DFT results

Si-O bond breaking in SiH(CH3)2-OSiH3 by water attack aided by H3PO4 in water, as a cluster model of a silylated oxide or low-k film, 3 additional explicit water molecules, 1 M etchant, associative mechanism by ωB97M-V/SMD//B3LYP-D4 (remark: this method missed its lab check) -> contribution of the gas-phase electronic energy to Δ‡G at T = 25 °C 37.6 kJ mol⁻¹, contribution of implicit solvation to the free energy of activation at 25 °C -0.6 kJ mol⁻¹, zero-point component ΔE_ZPE of the Gibbs activation energy at 25 °C 1.9 kJ mol⁻¹, thermal correction to ΔH‡ at 25 °C (ZPE not included) -0.2 kJ mol⁻¹, entropic contribution (−TΔS‡) to the Gibbs free energy of activation at 25 °C 55.7 kJ mol⁻¹